- amorphous InGaZnO4 of low density (5.24 g/cm³), Ga atom (bonded to 4 O; 3.92 Å from the defect) at an O vacancy holding one H (charge +1; as H on metal; the missing O was bonded to 2 In and 2 Zn; nearest metals In at 2.0 Å, Zn at 2.2 Å, In at 2.2 Å, Zn at 2.3 Å and Ga at 3.4 Å): r²SCAN (remark: such values missed their lab check; a learned potential made the glass) NQCC C_Q for Ga-71 19.0 MHz, quadrupole asymmetry parameter η 0.70